DFT results

When an ordered monolayer of the phosphonic acid C11H23O3P (R-PO(OH)2 → RPO3H* + ½ H2, R = undec-10-enyl) on (111) face of bare copper (3.64 molecules/nm², 1 per cell) is calculated with rev-vdW-DF2 (remark: this kind of calculation missed its lab check), the ML thickness (top atom of uncoated substrate to top atom of film, leaving out H) is 12.0 Å.
When an ordered monolayer of the thiol C6H6S (R-SH → RS* + ½ H2, R = phenyl) on bare Mo(110) (3.58 molecules per nm², 1 per cell) is calculated with rev-vdW-DF2 (remark: this kind of calculation missed its lab check), the ML thickness (top atom of uncoated substrate to top atom of film, leaving out H) is 5.0 Å.
We ran rev-vdW-DF2 on an ordered monolayer of the amine C4H11N (R-NH2 → RNH2*, R = butyl) on bare monoclinic HfO2(001) (3.79 molecules per nm², 1 per cell) (remark: this kind of calculation missed its lab check) and found that its ML thickness (top atom of uncoated substrate to top atom of film, leaving out H) is 4.0 Å.
When an ordered monolayer of the sulfonic acid C6H6O3S (R-SO3H → RSO3* + H*, R = phenyl, H* on a surface anion) on bare (0001)-oriented α-Al2O3 substrate (2.56 molecules/nm², 1 per cell) is calculated with rev-vdW-DF2 (remark: this kind of calculation missed its lab check), the ML thickness (top atom of uncoated substrate to top atom of film, leaving out H) is 4.5 Å.
When an ordered monolayer of the phosphonic acid C8H19O3P (R-PO(OH)2 → RPO3H* + ½ H2, R = octyl) on (110) face of bare tungsten (4.04 molecules/nm², 2 per cell) is calculated with rev-vdW-DF2 (remark: this kind of calculation missed its lab check), the ML thickness (top atom of uncoated substrate to top atom of film, leaving out H) is 10.6 Å.